Simulation summary

Formula	Space group	Case	experiment	Theory	Remark	Result
SbB3N4	Cm	-	-	rev-vdW-DF2	-	bulk modulus B 72 GPa
Rb₂Sn₂PBi	P3m1, no. 156	-	-	SevenNet-l3i5 (machine-learned potential)	-	volume per atom 37.1 Å³/atom
BaYSe₂H	P4/mmm, no. 123	-	-	PET-MAD-S 1.6+D3(BJ) (machine-learned potential)	-	softest optical mode frequency at q = 0 (negative if unstable) 21.40 cm^-1
La₄Pb₂O	I4/mmm, no. 139	-1.2% uniaxial deformation along [100]	-	vdW-DF-cx	-	calculated electronic band gap 0.00 eV
BaMg₂Si₂O₇	C2/c, no. 15	-1% uniaxial deformation along [100]	-	r2SCAN+D3(BJ)-ATM+SOC	-	strain energy 0.324 meV atom⁻¹; longitudinal stress in uniaxial tension (+) or compression (−) -0.820 GPa
BaHfN₂O₈	P3̄m1, no. 164	-	-	SCAN	-	average electron effective mass 0.73 m0
Ge₂S₃Te	-	atomically thin sheet, biaxial in-plane strain ε = +1.6%	-	WC	-	density of states within about 0.2 eV of the Fermi energy 0.235 states/eV per atom
MgBe₇S₅Se₃	P3m1, no. 156	-	-	r2SCAN	-	average electron effective mass 0.51 m0
HfAuF₆	Fm3̄m, no. 225	-	-	LDA	doubtful: it includes the strain energy of another functional's geometry	ΔE_f -2.72 eV/atom
MgSc₃O	Cmmm, no. 65	-	-	MACE-MPA-0 (machine-learned potential)	-	bulk modulus B 86 GPa
NbMnPtAl	F4̄3m, no. 216	-	-	r2SCAN	-	ΔE_f -0.41 eV/atom
Ca₂TaIr₄Si₃	P4̄m2, no. 115	-	-	rev-vdW-DF2	-	ΔE_f -0.77 eV/atom
CaIr₂In₂	I4/mmm, no. 139	+2% uniaxial deformation along [001]	-	PBEsol	-	volume per atom 21.2 Å³/atom
C₂₀H₈S₂	P2₁/c, no. 14	external pressure of 3 GPa	-	r2SCAN+D3(BJ)	-	volumetric strain -12.68 %
lithium gallium nitride	Ia3̄, no. 206	under biaxial strain of -2% in the (110) plane	-	r2SCAN	-	m_h* (harmonic average over directions) 0.746 m0; strain energy 6.242 meV atom⁻¹; average in-plane stress (σ_xx + σ_yy)/2 (tensile > 0) -5.704 GPa
4H-germanium	-	-	Ge (diamond structure, Fd-3m): bulk modulus 74.9 GPa (295 K)	r2SCAN	-	bulk modulus B 76 GPa
VPO5	P4/nmm	started as P4/nmm	-	HSE06	doubtful: it relaxed to a cell whose proportions differ from the given one's by over 8%	stiffness matrix element C33 9.81 GPa; stiffness matrix element C44 6.69 GPa; Poisson's ratio ν_H in the Hill approximation 0.248; longitudinal wave velocity of the polycrystalline aggregate 5.270 km s⁻¹; polycrystalline shear wave velocity 3.050 km s⁻¹; θ_D from elastic constants 432.9 K
BaCaSn₂O₆	P4/mmm, no. 123	-	-	r2SCAN	-	crystal density 6.251 g/cm3; average nearest-neighbor distance 2.204 Å; lattice constant a 5.774 Å; c lattice constant 4.070 Å; avg. NN distance at the Sn site (6 neighbors) 2.040 Å
antiperovskite Sr₃SnO	-	[110]–[001] shear strain: +1.5%	-	SOGGA11-X	-	calculated electronic band gap 1.45 eV
Cs₂GeClBr₃	Immm, no. 71	under biaxial strain of -1% in the (001) plane	-	PET-OMAD-S (machine-learned potential)	-	strain energy 1.079 meV atom⁻¹; average in-plane stress (σ_xx + σ_yy)/2 (tensile > 0) -0.493 GPa
Cu2Al2SSe3	P1	-	-	PBEsol	-	m_h* (harmonic average over directions) 0.386 m0
Cd2GeO4	I-42d	-	-	r2SCAN	without LO-TO splitting	highest Γ-point phonon frequency 744 cm^-1
rock-salt uranium antimonide	-	-	-	LDA	-	density of states within about 0.2 eV of the Fermi energy 4.071 states/eV per atom; average electron speed at the Fermi level 0.871 10⁵ m/s; spin polarization ratio near the Fermi energy 83.91 %; Voigt–Reuss–Hill shear modulus 28.23 GPa; isotropic Young's modulus in the Voigt–Reuss–Hill (VRH) scheme 76.19 GPa; stiffness matrix element C11 243.2 GPa
In₃GaAl₂As₆	Cm, no. 8	under biaxial strain of -1.2% in the (001) plane	-	r2SCANh	-	calculated minimum direct band gap 1.334 eV; optical transition energy (median) 4.739 eV
MgSnZn₂O₄	Pmm2, no. 25	-	-	MACE-MPA-0 (machine-learned potential)	-	volume per atom 14.7 Å³/atom
MgCuSTe	P4/mmm	-	-	PBEsol	-	optical reflectance for 589 nm light 16.99 %; n(589 nm) 2.001; imaginary refractive index (589 nm) 0.797; n(193 nm) 2.039; imaginary refractive index (193 nm) 2.041
ZrMnO₄	P2₁/c, no. 14	-	-	r2SCAN	-	m_h* (harmonic average over directions) 2.542 m0; highest spin moment of any atom 2.796 μ_B
Al₅Ga₃N₄As₄	Cm, no. 8	-	-	r2SCAN	-	crystal density 4.367 g/cm3; average nearest-neighbor distance 1.972 Å; lattice constant a 12.45 Å; b 6.987 Å; c lattice constant 7.484 Å; β angle of the conventional unit cell 125.2 degrees
Hf₅C₄As	Immm, no. 71	-	-	r2SCAN	-	ΔE_f -0.98 eV/atom
Ce₂N₂Cl₅	Cmmm, no. 65	external pressure of 1 GPa	-	optB88-vdW	doubtful: the run may have ended in a false, metastable or unconverged electronic or spin state	density of states within about 0.2 eV of the Fermi energy 1.879 states/eV per atom
Rb₂MnBr₄	I4/mmm, no. 139	-	-	PBEsol	not the ground state	Voigt–Reuss–Hill shear modulus 7.91 GPa; isotropic Young's modulus in the Voigt–Reuss–Hill (VRH) scheme 20.84 GPa; stiffness matrix element C11 36.08 GPa; stiffness matrix element C12 8.58 GPa; stiffness matrix element C13 11.87 GPa; stiffness matrix element C33 35.44 GPa
Be8CoIrAl2	P-4m2	at 6 GPa	-	PBEsol	-	m_h* (harmonic average over directions) 0.327 m0; optical transition energy (median) 2.924 eV